Relaxed structures from a DFT study of Au on Ga's site in GaAs (F-43m)

They can include metastable forms and reference structures, such as a clean host or a free molecule. Learned potentials proposed many of the starting structures, and made any amorphous part.

A periodic cell (As108AuGa107, net moment 2 μB), relaxed in HSE06:
216
Lattice="0 0 -17.0037 17.0042 0 0 0 -17.0043 0" pbc="T T T"
Ga 2.835 -8.505 -17.002
Ga 0.005 -5.669 -16.998
Ga 5.679 -5.679 -16.998
Ga 2.859 -2.859 -16.992
Ga 8.505 -2.835 -17.002
Ga 5.668 -0.005 -16.998
As 7.087 -15.589 -15.587
As 12.766 -15.584 -15.6
As 4.248 -12.758 -15.585
As 9.922 -12.754 -15.589
As 15.584 -12.766 -15.6
As 1.416 -9.922 -15.588
As 7.086 -9.922 -15.586
As 12.754 -9.922 -15.589
As 4.256 -7.091 -15.584
As 9.922 -7.086 -15.586
As 15.589 -7.087 -15.586
As 1.427 -4.263 -15.577
As 7.091 -4.256 -15.584
As 12.758 -4.248 -15.585
As 4.262 -1.427 -15.577
As 9.922 -1.416 -15.588
As 1.46 -15.612 -15.543
As 15.612 -1.461 -15.544
Ga 14.185 -17.001 -14.183
Ga 5.669 -14.175 -14.169
Ga 11.344 -14.175 -14.177
Ga 17.001 -14.184 -14.183
Ga 2.833 -11.338 -14.171
Ga 8.505 -11.34 -14.171
Ga 14.175 -11.344 -14.177
Ga 0.002 -8.505 -14.169
Ga 5.671 -8.507 -14.168
Ga 11.34 -8.505 -14.171
Ga 2.841 -5.678 -14.163
Ga 8.507 -5.671 -14.168
Ga 14.175 -5.669 -14.169
Ga 5.678 -2.841 -14.163
Ga 11.339 -2.833 -14.172
Ga 8.505 -0.002 -14.169
Ga 0.012 -2.86 -14.144
Ga 2.86 -0.012 -14.144
As 9.923 -15.587 -12.756
As 15.591 -15.591 -12.752
As 1.419 -12.758 -12.756
As 7.086 -12.754 -12.754
As 12.756 -12.756 -12.756
As 4.252 -9.923 -12.752
As 9.92 -9.92 -12.755
As 15.587 -9.923 -12.756
As 7.087 -7.087 -12.752
As 12.754 -7.086 -12.754
As 9.923 -4.252 -12.752
As 12.758 -1.419 -12.756
As 4.27 -15.588 -12.734
As 1.42 -7.091 -12.748
As 4.256 -4.256 -12.748
As 15.588 -4.27 -12.734
As 1.427 -1.427 -12.741
As 7.091 -1.42 -12.748
Ga 11.34 -17.001 -11.337
Ga 2.835 -14.175 -11.335
Ga 8.504 -14.172 -11.338
Ga 14.171 -14.171 -11.337
Ga 5.669 -11.339 -11.336
Ga 11.337 -11.337 -11.34
Ga 17.001 -11.339 -11.337
Ga 2.836 -8.507 -11.333
Ga 8.504 -8.504 -11.336
Ga 14.171 -8.504 -11.338
Ga 0.005 -5.68 -11.324
Ga 5.671 -5.671 -11.333
Ga 11.339 -5.669 -11.336
Ga 2.841 -2.841 -11.326
Ga 8.507 -2.836 -11.333
Ga 14.175 -2.835 -11.335
Ga 0.006 -0.006 -11.336
Ga 5.68 -0.006 -11.324
As 1.417 -15.589 -9.917
As 7.088 -15.586 -9.916
As 12.754 -15.587 -9.919
As 4.25 -12.754 -9.919
As 9.917 -12.751 -9.924
As 15.587 -12.755 -9.919
As 1.418 -9.922 -9.918
As 7.084 -9.919 -9.92
As 12.751 -9.917 -9.924
As 4.252 -7.087 -9.917
As 9.919 -7.084 -9.92
As 15.585 -7.088 -9.916
As 1.42 -4.256 -9.913
As 7.087 -4.252 -9.917
As 12.754 -4.25 -9.919
As 4.256 -1.42 -9.913
As 9.922 -1.418 -9.918
As 15.589 -1.418 -9.917
Ga 8.5 -17.002 -8.504
Ga 0 -14.172 -8.5
Ga 5.666 -14.172 -8.501
Ga 11.333 -14.168 -8.507
Ga 2.833 -11.34 -8.5
Ga 8.501 -11.336 -8.503
Ga 14.168 -11.333 -8.507
Ga 5.668 -8.504 -8.5
Ga 11.336 -8.501 -8.503
Ga 17.002 -8.5 -8.504
Ga 2.836 -5.671 -8.497
Ga 8.504 -5.668 -8.5
Ga 14.171 -5.666 -8.501
Ga 0.002 -2.835 -8.5
Ga 5.671 -2.836 -8.497
Ga 11.34 -2.833 -8.5
Ga 2.835 -0.002 -8.5
Ga 14.172 0 -8.5
As 4.248 -15.587 -7.082
As 9.909 -15.583 -7.095
As 15.586 -15.586 -7.083
As 1.415 -12.754 -7.083
As 7.081 -12.751 -7.087
As 12.747 -12.747 -7.095
As 4.249 -9.92 -7.084
As 9.916 -9.916 -7.088
As 15.583 -9.909 -7.095
As 1.418 -7.086 -7.082
As 7.084 -7.084 -7.085
As 12.751 -7.081 -7.087
As 4.252 -4.252 -7.081
As 9.92 -4.249 -7.084
As 15.587 -4.248 -7.082
As 1.416 -1.416 -7.083
As 7.086 -1.418 -7.082
As 12.754 -1.415 -7.083
Ga 5.667 -17.001 -5.665
Ga 11.32 -17 -5.684
Ga 2.827 -14.175 -5.66
Ga 8.497 -14.168 -5.671
Ga 14.162 -14.162 -5.676
Ga 5.664 -11.337 -5.667
Ga 11.333 -11.333 -5.671
Ga 17 -11.32 -5.684
Ga 2.833 -8.505 -5.664
Ga 8.501 -8.501 -5.668
Ga 14.168 -8.497 -5.671
Ga 5.668 -5.668 -5.665
Ga 11.337 -5.664 -5.667
Ga 17.001 -5.667 -5.665
Ga 2.832 -2.832 -5.666
Ga 8.505 -2.833 -5.664
Ga 14.175 -2.827 -5.66
Ga -0.001 0.001 -5.663
As 12.722 -15.575 -4.282
As 9.91 -12.747 -4.257
As 15.575 -12.722 -4.282
As 1.415 -9.922 -4.251
As 7.08 -9.917 -4.253
As 12.747 -9.91 -4.257
As 4.25 -7.085 -4.25
As 9.917 -7.081 -4.253
As 7.085 -4.25 -4.25
As 9.922 -1.415 -4.251
As 1.404 -15.583 -4.239
As 7.085 -15.587 -4.25
As 4.248 -12.756 -4.249
As 15.587 -7.085 -4.25
As 1.418 -4.248 -4.246
As 12.756 -4.248 -4.249
As 4.247 -1.418 -4.246
As 15.583 -1.404 -4.239
Ga 14.146 -16.964 -2.858
Ga 16.964 -14.146 -2.859
Ga 2.821 -17 -2.82
Ga 5.667 -14.171 -2.833
Ga 11.328 -14.162 -2.842
Ga 2.827 -11.344 -2.829
Ga 8.497 -11.333 -2.836
Ga 14.162 -11.328 -2.842
Ga 0 -8.505 -2.832
Ga 5.666 -8.503 -2.833
Ga 11.333 -8.497 -2.836
Ga 2.835 -5.669 -2.83
Ga 8.503 -5.666 -2.833
Ga 14.171 -5.667 -2.833
Ga 5.669 -2.835 -2.83
Ga 11.344 -2.827 -2.829
Ga 17 -2.821 -2.821
Ga 8.504 0 -2.832
As 15.528 -15.527 -1.478
As 4.252 -15.591 -1.413
As 9.922 -15.586 -1.419
As 1.404 -12.766 -1.421
As 7.085 -12.755 -1.417
As 12.723 -12.723 -1.429
As 4.248 -9.923 -1.417
As 9.909 -9.909 -1.422
As 15.586 -9.922 -1.419
As 1.417 -7.087 -1.415
As 7.088 -7.088 -1.419
As 12.754 -7.085 -1.417
As 4.27 -4.27 -1.416
As 15.591 -4.252 -1.413
As 9.923 -4.248 -1.417
As 1.459 -1.46 -1.393
As 7.087 -1.417 -1.415
As 12.766 -1.404 -1.421
Au 16.952 -16.952 -0.051
Ga 2.821 -14.184 -0.003
Ga 8.504 -14.172 0
Ga 14.147 -14.147 -0.041
Ga -0.001 -11.342 -0.001
Ga 5.667 -11.339 -0.003
Ga 11.321 -11.321 -0.004
Ga 8.5 -8.5 -0.002
Ga 14.172 -8.505 0
Ga 11.339 -5.667 -0.003
Ga 14.184 -2.821 -0.004
Ga 11.342 0.001 -0.001

A periodic cell (As108AuGa107, charge -1, net moment 1 μB), relaxed in HSE06:
216
Lattice="0 0 -17.0037 17.0042 0 0 0 -17.0043 0" pbc="T T T"
Au 16.964 -16.971 -16.965
Ga 2.868 -14.137 -16.981
Ga -0.001 -5.662 -17.002
Ga 5.674 -5.674 -17.002
Ga 14.134 -2.864 -16.971
Ga 2.845 -2.842 -16.994
As 1.51 -15.574 -15.606
As 7.087 -15.585 -15.586
As 12.772 -15.593 -15.601
As 9.924 -12.755 -15.589
As 15.592 -12.774 -15.604
As 4.286 -12.718 -15.582
As 1.417 -9.921 -15.589
As 7.096 -9.91 -15.583
As 12.756 -9.925 -15.589
As 4.252 -7.087 -15.585
As 9.91 -7.098 -15.583
As 15.585 -7.085 -15.586
As 1.414 -4.252 -15.578
As 7.088 -4.253 -15.585
As 12.715 -4.288 -15.58
As 15.564 -1.502 -15.595
As 4.258 -1.416 -15.578
As 9.921 -1.417 -15.588
Ga 2.851 -16.975 -14.169
Ga 0.038 -14.201 -14.216
Ga 5.673 -14.166 -14.166
Ga 11.351 -14.184 -14.184
Ga 14.184 -11.353 -14.184
Ga 2.839 -11.334 -14.168
Ga 8.508 -11.34 -14.171
Ga 0.001 -8.504 -14.171
Ga 5.668 -8.502 -14.168
Ga 11.34 -8.509 -14.171
Ga 2.83 -5.668 -14.171
Ga 8.501 -5.671 -14.167
Ga 14.165 -5.673 -14.164
Ga 5.671 -2.832 -14.169
Ga 11.331 -2.841 -14.165
Ga 16.967 -2.848 -14.169
Ga 8.504 -0.001 -14.17
Ga 14.188 -0.045 -14.206
As 9.924 -15.588 -12.756
As 15.599 -15.604 -12.792
As 1.419 -12.757 -12.761
As 12.76 -12.76 -12.762
As 9.921 -9.922 -12.752
As 15.588 -9.925 -12.757
As 4.249 -4.249 -12.754
As 1.414 -1.416 -12.78
As 12.748 -1.421 -12.752
As 4.275 -15.585 -12.733
As 7.092 -12.751 -12.75
As 4.252 -9.915 -12.748
As 1.416 -7.087 -12.749
As 7.082 -7.084 -12.749
As 12.75 -7.093 -12.749
As 9.913 -4.255 -12.746
As 15.584 -4.276 -12.731
As 7.088 -1.417 -12.748
Ga 14.188 -14.188 -11.363
Ga 2.822 -2.823 -11.351
Ga 0.004 -0.004 -11.357
Ga 5.679 -17.002 -11.325
Ga 2.837 -14.17 -11.34
Ga 8.508 -14.171 -11.338
Ga 0.005 -11.341 -11.341
Ga 5.669 -11.337 -11.335
Ga 11.342 -11.343 -11.343
Ga 2.834 -8.501 -11.333
Ga 8.503 -8.503 -11.337
Ga 14.171 -8.509 -11.337
Ga 5.664 -5.665 -11.335
Ga 11.336 -5.67 -11.334
Ga 17 -5.68 -11.324
Ga 8.5 -2.835 -11.331
Ga 14.168 -2.839 -11.339
Ga 11.336 -0.005 -11.336
As 1.415 -15.589 -9.927
As 7.091 -15.584 -9.913
As 12.761 -15.589 -9.93
As 4.25 -12.751 -9.918
As 9.922 -12.753 -9.922
As 15.589 -12.762 -9.93
As 1.417 -9.919 -9.917
As 7.084 -9.917 -9.918
As 12.752 -9.922 -9.922
As 4.248 -7.081 -9.915
As 9.917 -7.085 -9.918
As 15.583 -7.092 -9.912
As 12.751 -4.252 -9.916
As 1.416 -4.247 -9.922
As 7.079 -4.249 -9.914
As 4.247 -1.416 -9.922
As 9.917 -1.418 -9.914
As 15.589 -1.416 -9.927
Ga 8.5 -17.002 -8.501
Ga 0.001 -14.174 -8.504
Ga 5.665 -14.17 -8.501
Ga 11.343 -14.172 -8.512
Ga 2.833 -11.338 -8.5
Ga 8.503 -11.336 -8.504
Ga 14.172 -11.342 -8.512
Ga 5.666 -8.5 -8.501
Ga 11.336 -8.503 -8.504
Ga 17.002 -8.5 -8.501
Ga 2.83 -5.66 -8.5
Ga 8.5 -5.666 -8.501
Ga 14.17 -5.666 -8.499
Ga -0.001 -2.83 -8.504
Ga 5.659 -2.83 -8.5
Ga 11.338 -2.833 -8.498
Ga 2.83 0.001 -8.504
Ga 14.175 -0.001 -8.504
As 4.246 -15.585 -7.084
As 9.915 -15.583 -7.098
As 15.587 -15.587 -7.082
As 1.416 -12.754 -7.085
As 12.752 -12.752 -7.094
As 7.082 -12.75 -7.087
As 4.248 -9.916 -7.085
As 9.917 -9.917 -7.087
As 15.583 -9.914 -7.097
As 1.415 -7.079 -7.083
As 7.082 -7.082 -7.084
As 12.75 -7.082 -7.086
As 4.244 -4.245 -7.078
As 9.916 -4.249 -7.084
As 15.586 -4.245 -7.083
As 1.412 -1.412 -7.082
As 7.08 -1.416 -7.085
As 12.755 -1.415 -7.084
Ga -0.001 -17.002 -5.652
Ga 5.664 -17.001 -5.666
Ga 11.324 -16.999 -5.682
Ga 2.825 -14.176 -5.657
Ga 8.502 -14.168 -5.675
Ga 14.166 -14.166 -5.669
Ga 5.663 -11.335 -5.667
Ga 11.337 -11.336 -5.674
Ga 16.999 -11.324 -5.682
Ga 2.831 -8.498 -5.666
Ga 8.5 -8.5 -5.668
Ga 14.169 -8.501 -5.673
Ga 5.664 -5.664 -5.667
Ga 11.336 -5.663 -5.666
Ga 17.001 -5.66 -5.661
Ga 2.826 -2.826 -5.657
Ga 8.499 -2.831 -5.666
Ga 14.177 -2.824 -5.656
As 7.088 -15.584 -4.256
As 12.727 -15.582 -4.275
As 4.249 -12.752 -4.251
As 9.913 -12.748 -4.259
As 15.583 -12.727 -4.276
As 1.416 -9.918 -4.255
As 7.08 -9.915 -4.253
As 12.749 -9.913 -4.258
As 4.247 -7.079 -4.251
As 9.916 -7.081 -4.253
As 15.585 -7.086 -4.253
As 7.08 -4.247 -4.251
As 9.919 -1.416 -4.255
As 1.405 -15.578 -4.233
As 1.407 -4.237 -4.236
As 12.753 -4.248 -4.249
As 4.245 -1.408 -4.243
As 15.579 -1.402 -4.231
Ga 2.82 -16.995 -2.805
Ga 14.155 -16.958 -2.832
Ga 5.671 -14.169 -2.835
Ga 11.332 -14.164 -2.842
Ga 16.958 -14.157 -2.833
Ga 2.825 -11.342 -2.829
Ga 8.501 -11.332 -2.839
Ga 14.165 -11.333 -2.842
Ga -0.001 -8.504 -2.834
Ga 5.663 -8.498 -2.835
Ga 11.335 -8.499 -2.838
Ga 2.83 -5.662 -2.83
Ga 8.499 -5.663 -2.834
Ga 14.173 -5.666 -2.832
Ga 5.664 -2.83 -2.831
Ga 11.342 -2.825 -2.828
Ga 16.997 -2.806 -2.794
Ga 8.504 0.001 -2.835
As 15.557 -15.556 -1.459
As 4.258 -15.573 -1.413
As 9.922 -15.587 -1.419
As 1.417 -12.763 -1.42
As 7.089 -12.748 -1.42
As 12.73 -12.731 -1.426
As 4.251 -9.918 -1.42
As 9.911 -9.91 -1.422
As 15.587 -9.922 -1.419
As 1.414 -7.085 -1.416
As 7.085 -7.085 -1.42
As 12.751 -7.087 -1.419
As 4.261 -4.26 -1.414
As 9.918 -4.251 -1.419
As 15.574 -4.249 -1.407
As 1.449 -1.43 -1.386
As 7.086 -1.415 -1.417
As 12.763 -1.417 -1.417
Ga 8.505 -14.17 -0.002
Ga 14.165 -14.168 -0.049
Ga 0.003 -11.347 -0.005
Ga 5.687 -11.317 -0.001
Ga 11.325 -11.325 -0.007
Ga 2.833 -8.503 0
Ga 8.499 -8.5 -0.003
Ga 14.171 -8.504 -0.002
Ga 11.316 -5.688 0
Ga 8.503 -2.834 0
Ga 5.665 0.001 0.001
Ga 11.345 -0.003 -0.003

A periodic cell (As108AuGa107, charge -2), relaxed in HSE06:
216
Lattice="0 0 -17.0037 17.0042 0 0 0 -17.0043 0" pbc="T T T"
Ga 2.83 -14.176 -16.951
Ga 5.68 -11.325 -16.998
Ga 11.326 -5.679 -16.998
Ga 14.177 -2.828 -16.951
As 1.436 -15.564 -15.568
As 7.081 -15.587 -15.588
As 12.776 -15.591 -15.589
As 9.922 -12.754 -15.586
As 15.593 -12.775 -15.589
As 4.274 -12.729 -15.586
As 1.417 -9.922 -15.587
As 7.093 -9.91 -15.583
As 12.755 -9.921 -15.586
As 4.25 -7.08 -15.587
As 9.911 -7.092 -15.583
As 15.588 -7.08 -15.587
As 12.731 -4.272 -15.585
As 1.412 -4.226 -15.592
As 7.082 -4.248 -15.587
As 4.227 -1.411 -15.592
As 9.923 -1.415 -15.587
As 15.564 -1.435 -15.567
Ga 2.825 -16.952 -14.179
Ga 0.053 -14.176 -14.175
Ga 5.667 -14.165 -14.165
Ga 11.353 -14.184 -14.183
Ga 14.185 -11.351 -14.183
Ga 2.839 -11.336 -14.165
Ga 8.506 -11.338 -14.17
Ga 0 -8.501 -14.172
Ga 5.666 -8.497 -14.171
Ga 11.339 -8.505 -14.17
Ga 2.819 -5.65 -14.185
Ga 8.499 -5.664 -14.171
Ga 14.166 -5.665 -14.165
Ga 5.652 -2.818 -14.185
Ga 11.338 -2.838 -14.165
Ga 16.953 -2.824 -14.179
Ga 14.177 -0.051 -14.174
Ga 8.502 0.001 -14.172
As 9.922 -15.586 -12.754
As 15.591 -15.59 -12.775
As 12.758 -12.757 -12.757
As 4.254 -9.913 -12.75
As 9.921 -9.92 -12.751
As 15.587 -9.92 -12.754
As 1.417 -7.08 -12.755
As 7.083 -7.082 -12.752
As 4.246 -4.244 -12.759
As 1.412 -1.411 -12.777
As 7.082 -1.416 -12.755
As 4.271 -15.585 -12.733
As 1.419 -12.729 -12.731
As 7.09 -12.749 -12.75
As 12.751 -7.089 -12.75
As 9.914 -4.253 -12.75
As 15.586 -4.27 -12.733
As 12.731 -1.417 -12.731
Ga 14.185 -14.184 -11.35
Ga 2.819 -2.818 -11.353
Ga 0 0.001 -11.355
Ga 5.678 -16.996 -11.326
Ga 2.839 -14.165 -11.337
Ga 8.506 -14.17 -11.337
Ga 0.006 -11.325 -11.324
Ga 5.669 -11.335 -11.335
Ga 11.343 -11.341 -11.34
Ga 2.833 -8.497 -11.338
Ga 8.503 -8.501 -11.337
Ga 14.171 -8.505 -11.337
Ga 5.662 -5.661 -11.342
Ga 11.336 -5.668 -11.335
Ga 16.998 -5.677 -11.326
Ga 8.498 -2.832 -11.338
Ga 14.166 -2.838 -11.337
Ga 11.326 -0.004 -11.324
As 1.416 -15.587 -9.923
As 7.093 -15.583 -9.911
As 12.755 -15.586 -9.921
As 9.922 -12.752 -9.919
As 15.587 -12.754 -9.92
As 4.254 -12.749 -9.914
As 1.421 -9.91 -9.911
As 7.086 -9.917 -9.918
As 12.753 -9.92 -9.919
As 4.252 -7.082 -9.921
As 9.919 -7.085 -9.918
As 15.584 -7.092 -9.911
As 7.083 -4.251 -9.921
As 12.751 -4.253 -9.914
As 1.417 -4.248 -9.923
As 4.25 -1.416 -9.923
As 9.911 -1.419 -9.911
As 15.588 -1.415 -9.923
Ga 8.503 -17.002 -8.501
Ga 0.001 -14.173 -8.501
Ga 5.667 -14.17 -8.498
Ga 11.34 -14.17 -8.503
Ga 2.834 -11.338 -8.498
Ga 8.503 -11.337 -8.501
Ga 14.172 -11.339 -8.503
Ga -0.001 -8.502 -8.501
Ga 5.667 -8.501 -8.502
Ga 11.339 -8.502 -8.501
Ga 2.833 -5.664 -8.506
Ga 8.503 -5.666 -8.502
Ga 14.171 -5.665 -8.498
Ga 0 -2.831 -8.502
Ga 5.666 -2.832 -8.506
Ga 11.339 -2.833 -8.498
Ga 2.832 0.001 -8.502
Ga 14.174 0 -8.501
As 4.25 -15.586 -7.083
As 9.913 -15.584 -7.091
As 15.589 -15.588 -7.08
As 1.418 -12.754 -7.082
As 7.085 -12.752 -7.083
As 12.753 -12.751 -7.087
As 4.253 -9.92 -7.083
As 9.92 -9.918 -7.084
As 15.585 -9.912 -7.091
As 1.421 -7.092 -7.093
As 7.086 -7.085 -7.085
As 12.753 -7.083 -7.082
As 4.254 -4.253 -7.09
As 9.921 -4.251 -7.083
As 15.587 -4.249 -7.083
As 1.417 -1.415 -7.081
As 7.093 -1.419 -7.093
As 12.755 -1.417 -7.082
Ga 11.328 -16.998 -5.677
Ga 2.821 -14.184 -5.652
Ga 8.501 -14.17 -5.664
Ga 14.169 -14.167 -5.663
Ga 5.664 -11.341 -5.662
Ga 11.338 -11.337 -5.666
Ga 16.999 -11.326 -5.677
Ga 2.834 -8.505 -5.665
Ga 8.503 -8.502 -5.666
Ga 14.172 -8.499 -5.664
Ga 0.006 -5.679 -5.678
Ga 5.669 -5.668 -5.668
Ga 11.342 -5.662 -5.662
Ga 2.839 -2.838 -5.667
Ga 8.506 -2.833 -5.665
Ga 14.185 -2.82 -5.652
Ga 5.68 -0.004 -5.678
Ga 0.002 0 -5.647
As 12.735 -15.588 -4.27
As 9.917 -12.751 -4.252
As 15.589 -12.733 -4.27
As 7.085 -9.92 -4.251
As 12.753 -9.916 -4.252
As 4.254 -7.089 -4.254
As 9.922 -7.083 -4.251
As 1.419 -4.272 -4.274
As 7.09 -4.253 -4.254
As 4.274 -1.417 -4.274
As 1.415 -15.591 -4.228
As 7.084 -15.586 -4.249
As 4.248 -12.757 -4.246
As 1.418 -9.921 -4.25
As 15.587 -7.082 -4.249
As 12.758 -4.246 -4.246
As 9.923 -1.417 -4.249
As 15.593 -1.414 -4.228
Ga 14.179 -16.957 -2.825
Ga 5.654 -14.184 -2.819
Ga 11.341 -14.167 -2.836
Ga 16.958 -14.178 -2.825
Ga 2.821 -11.351 -2.819
Ga 8.501 -11.339 -2.833
Ga 14.169 -11.34 -2.836
Ga 0.001 -8.502 -2.83
Ga 5.667 -8.505 -2.833
Ga 11.34 -8.499 -2.833
Ga 2.839 -5.665 -2.838
Ga 8.506 -5.665 -2.833
Ga 14.185 -5.652 -2.819
Ga 0.053 -2.828 -2.827
Ga 5.667 -2.838 -2.838
Ga 11.353 -2.82 -2.819
Ga 2.83 -0.051 -2.827
Ga 8.504 0 -2.83
As 4.229 -15.59 -1.413
As 9.925 -15.588 -1.415
As 15.566 -15.565 -1.438
As 1.415 -12.775 -1.412
As 7.084 -12.754 -1.417
As 12.735 -12.733 -1.415
As 4.25 -9.92 -1.417
As 9.913 -9.912 -1.42
As 15.589 -9.923 -1.415
As 1.417 -7.08 -1.416
As 7.093 -7.091 -1.42
As 12.755 -7.082 -1.417
As 4.271 -4.27 -1.418
As 9.922 -4.249 -1.417
As 15.591 -4.227 -1.413
As 1.436 -1.435 -1.44
As 7.081 -1.415 -1.416
As 12.776 -1.414 -1.412
Ga 2.825 -2.824 -0.051
Au 17.001 -17.001 -0.003
Ga 8.504 -14.173 0.001
Ga 14.18 -14.178 -0.047
Ga 0.002 -11.356 0.001
Ga 11.328 -11.326 -0.005
Ga 2.832 -8.501 0
Ga 8.503 -8.502 -0.001
Ga 14.174 -8.502 0.001
Ga 5.678 -5.677 -0.007
Ga 0 -5.648 0
Ga 8.502 -2.83 0
Ga 5.649 0.001 0
Ga 11.357 0 0.001
